| Crystal | Case | Functional | Remark | Result |
|---|---|---|---|---|
| Al(acac)(CH3)2* on Rh(100) | acac: acetylacetonate | rev-vdW-DF2 | this method missed its lab check | adsorption energy (negative if bound) -2.38 eV; formation energy (against Al(s), CH4(g), H2O(g) and H2(g)) 2.29 eV |
| CH3 adsorbed on Ru(0001) precovered with 5.9 O per nm² | 1.02 nm² cell | optB88-vdW//rev-vdW-DF2 | the same calculation in rev-vdW-DF2 missed its lab check on clean surfaces | adsorption energy (negative if bound) -2.00 eV; change in adsorption energy from the clean surface (positive if weaker) 0.33 eV |